[HSE] Al2 Mn1 Te4 in I-42m: computed band gap = 2.09 eV
[HSE] Cr1 Mg1 Pt2 in P4/mmm: computed band gap = 0.00 eV
[HSE] F40 Ge2 Mg3 Zn15 in Pm: computed band gap = 4.84 eV
[HSE] Bi1 O6 Pm3 in Ia-3 (remark: 4f levels left out): computed band gap = 3.52 eV